1. SiO<sub>2</sub>(101) (α-cristobalite, single SiOH: 4.9 nm⁻²), Sn atom (bonded to 4 F, and to 2 O of the surface) of intact adsorbed SnF4, coverage 0.61 per nm²: r2SCAN+rVV10 d<sub>min</sub>(Sn–F) 1.91 Å, length of the longest tin–fluorine bond 1.94 Å, shortest Sn–O_surf bond distance 2.24 Å, longest Sn–O(surf) bond length 2.29 Å, height relative to the topmost heavy atom of the surface before adsorption 1.3 Å